First-principles data

- O2(ad) → 2 O(ad) on the dmbd-precovered Ru(10-15) surface, 1.2 dmbd per nm², 1.69 nm² cell, dmbd: 2,3-dimethylbutadiene: harmonic transition-state theory on optB88-vdW//rev-vdW-DF2 (remark: the same calculation in rev-vdW-DF2 missed its lab check on clean surfaces' barriers; any barrier to entering the layer is left out) log10 of the reactive uptake coefficient at 300 °C, excluding site blocking by the layer 0.0